Calculated properties

Task: estimate the PET-OMat-S (machine-learned potential) result for Ca₂AuBi (space group No. 225) ((001) in-plane biaxial strain of -2.25%).
Answer: lowest ω_opt(Γ) (< 0 if imaginary) 42.78 cm⁻¹

Q: What does PET-OMAD-S+D3(BJ) (machine-learned potential) give for MgIn₄As₄Se (space group No. 160)?
A: The B_0 is 55 GPa.